DFT results

Q: What does HSE12 give for the (112̄0) surface plane of FeCo₄Ni in P3m1, No. 156 (6.1 Å film) (remark: doubtful: the cells may differ in a second way, such as a distortion that only some of them made, so their differences needn't come from the stated change)?
A: The magnetic moment per atom is 2.04 Bohr magnetons per atom.

Q: What does r²SCAN give for the point defect Cu_Ag in Y₂RuAgC in P4/mmm, No. 123 (1 in 6)?
A: The energy of substitution is 0.44 eV.